DFT results

Compound  Space group  Case  Functional  Remark  Result
GaAs  F-43m  interstitial Zn at the As core of the perfect 60° dislocation, Burgers vector 1/2⟨110⟩, line along ⟨110⟩, glide plane (111), core structure: glide set, with a 5/7 ring and a single period, one defect per 16.0 Å of line  r²SCAN  not checked against measurements  charge transition level ε(+2/0) at the dislocation core, relative to the bulk VBM 0.30 eV; (+2/0) transition level above the bulk valence band maximum for the defect in bulk material 0.55 eV
carborundum  P6₃mc  interstitial He at the C core of the vacancy-type Frank partial dislocation, 4H polytype, b = 1/4[0001], line direction ⟨11-20⟩, fault plane (0001), lowest-energy core found, one defect every 12.3 Å along the line  r²SCAN  not checked against measurements  charge transition level ε(+2/0) at the dislocation core, relative to the bulk VBM 0.66 eV